Simulation summary

IrH(CO)₃···CH₂CHCH₂SiH₂SiH₃ product complex formed by gas-phase ligand exchange between Ir(CH₂CHCH₂)(CO)₃ and Si₂H₆, in the singlet electronic state
functional: ωB97M-V//ωB97X-D3(BJ)
remark: not checked against measurements
enthalpy at 298 K relative to the separated reactants: -74.8 kJ/mol